compound & symmetry & case & theory & Néel temperature in the mean-field approximation (linear response) [K] & Curie-Weiss temperature from linear response [K] & linear-response magnon bandwidth W [meV] & spin-wave velocity v$_{sw}$ from linear-response theory [km/s] \\
\hline
Fe$_2$NiO$_4$ & Pma2 & transition: Néel & r2SCAN+U linear response & 865 & -832 & 135 & 14.8 \\
K2Fe2TiO6 & C2221 & transition: Néel & r2SCAN+U linear response & 1164 & -1134 & 128 & 45.0 \\
barium monoferrite (Fe$_2$BaS$_4$) & - & transition: Néel & r2SCAN linear response & 2170 & -2499 & 262 & 111.1 \\
Ca6Pd5RhF24 & P-1 & transition: Néel & r2SCAN linear response & 383 & -370 & 396 & 338.0 \\